DFT results

## Mn2Ta2O7 (C2/m), (010) slab, slab thickness = 8.9 Å
HSE06 hybrid DFT results
remark: not the ground state
calculated energy band gap: 4.1 eV

## TiFeSi (P-62m), neutral Si(Ti) defect, 27-atom cell, μ_i = μ_i(pure element)
GGA-PBEsol results
energy of formation: 1.9 eV

## SrHfO3 (Cmcm), In(Sr) defect (4-fold site), 1-in-8 replacement
SevenNet-l3i5+D3(BJ) (machine-learned potential) results
substitution energy: 4.9 eV

## Zr2Co2Sn (P4/mbm)
PET-OMat-S (machine-learned potential) results
lowest zone-centre optic mode frequency (negative when imaginary): 94.51 cm⁻¹

## Pt4Au3 (R-3m), Pd(Pt) defect (site 1 of 2), Pd doping level: 6.25%
r2SCAN meta-GGA results
electronic density of states near the Fermi level (within about 0.4 eV): 0.926 states/eV per atom

## double perovskite Ca2OsInO6, neutral v(O) defect (next to 1 Os), 40 atoms per supercell
r2SCAN+rVV10 results
remark: not the ground state
net magnetic moment of the simulation cell (spin only): 12 μB
maximum atom-resolved spin moment: 1.625 μB

## Fe12B5Si (Immm), neutral Si(Fe) defect (14-fold site), 36 atoms per supercell
r2SCAN meta-GGA results
remark: doubtful: the cells may differ in a second way, such as a distortion that only some of them made, so their differences needn't come from the stated change
avg. 1NN radial relaxation around the defect (+ outward, − inward): 0.016 Å
maximum host-atom displacement: 0.299 Å

## Pd7Al3 (C2/m), (110) slab, slab thickness = 15.4 Å
r2SCAN meta-GGA results
E_surf: 1.8 J/m^2

## BaAu3Tl3 (Pmmn)
HISS results
calculated energy band gap: 0.0 eV

## BaRh2In5 (Immm), (010) slab, slab thickness = 19.5 Å
r2SCAN meta-GGA results
WF: 3.7 eV

## Ga2AlP2Sb (Imm2), (010) slab, slab thickness = 12.0 Å
GGA-PBEsol results
calculated direct band gap: 0.707 eV

## Pd13Sn2 (P-1)
DFT-LDA results
remark: doubtful: it includes the strain energy of another functional's geometry
formation enthalpy: -0.3 eV atom⁻¹